Simulation summary

Ag$_{4}$PaF$_{10}$ (space group #87) by r²SCAN -> site moments (Ag) 0.18 μB
PuI$_{2}$F$_{4}$ (space group #2) by r2SCAN+rVV10 -> site moments (Pu) 3.85 μB
V$_{5}$Mn$_{4}$Pd (space group #123) by r²SCAN -> site moments (Pd) 0.13 μB
CrCo$_{3}$Ni$_{4}$ (space group #139) by r²SCAN -> site moments (Cr) 1.87 μB, site moments (Ni) 0.61 μB
Tl3YNp2Te6 (space group C2/m) by r2SCAN+rVV10 -> site moments (Np) 3.84 μB
BaSc$_{2}$Bi$_{2}$ (space group #139) by r2SCAN+rVV10 -> site moments (Ba) 0.06 μB, site moments (Sc) 0.55 μB, site moments (Bi) -0.05 μB
Rb2NaUCl8 (space group P2/m) by r2SCAN+U -> site moments (U) 1.11 μB
Mn2TiSi (space group P4/mmm) by r²SCAN -> site moments (Mn) 2.14 μB, site moments (Ti) -0.77 μB, site moments (Si) -0.10 μB
CuPtCrO6 (space group C2/c) by r2SCAN+U -> site moments (Cu) 0.79 μB, site moments (Pt) 0.30 μB, site moments (Cr) -1.69 μB
Ni$_{7}$Rh (space group #225) by r²SCAN -> site moments (Rh) 0.70 μB
CuCoS$_{4}$ (space group #14) by r²SCAN -> site moments (Cu) -0.11 μB, site moments (Co) 0.78 μB
NaCuZr2F11 (space group P-1) by r²SCAN -> site moments (Cu) 0.80 μB
CeNpSbN2 (space group I4mm) by r²SCAN -> site moments (Ce) 0.12 μB, site moments (Sb) -0.06 μB, site moments (N) -0.13 μB
BaPuCl$_{6}$ (space group #148) by r2SCAN+rVV10 -> site moments (Pu) 3.85 μB
Ba$_{2}$FeTiO$_{6}$ (space group #225) by r2SCAN+U -> site moments (Ti) 0.05 μB
Co$_{3}$PdPt$_{4}$ (space group #65) by r²SCAN -> site moments (Pd) 0.33 μB